Computed values

We ran ωB97M-V/SMD//B3LYP-D4 on TS1 for Al–Sb cleavage by HBr in the AlSb cluster model AlCl₂(H₂O)-SbH₂ in aqueous solution (3 further explicit waters, etchant at 1 mol/L, its parts already together, direct path with no adduct; at this point: H transfer) and found that its Al-Sb Wiberg bond order (bond to the leaving group) is 0.78, its intrinsic atomic orbital charge on the central Al is 0.99 e and its intrinsic atomic orbital charge on the leaving Sb is 0.31 e.